DFT results

[r2SCAN] diffusion of V_Ta along the (11-22) twin interface in TaN (WC type) (remark: not checked against measurements; the defect probably lies lower away from the boundary): segregation energy from the same defect in bulk TaN (negative if bound) = -1.37 eV